Crystal, Case, Theory, Remark, Result
"HCl/m-ZrO₂(-111) at a coverage of 1.5 HCl per nm², starting from the clean surface", "reaction HCl(g) → HCl(surface, split or whole), lateral cell area of 1.33 nm²", r²SCAN+rVV10, not checked against measurements, "average reaction energy from zero to this coverage -2.15 eV; coverage-averaged reaction energy, 0.8 nm⁻² → this coverage -2.13 eV"
"(benzene)(1,3-cyclohexadiene)ruthenium adsorbed on Si(100)-(2×1), with one Cl on each dimer atom", molecularly adsorbed at 0.85 per nm², r²SCAN+rVV10, "the gap nearly closes, so it's sensitive to the cell and method", Bader net charge on the adsorbed molecule or its fragments 0.06 e; adsorption-induced vacuum level shift -0.25 eV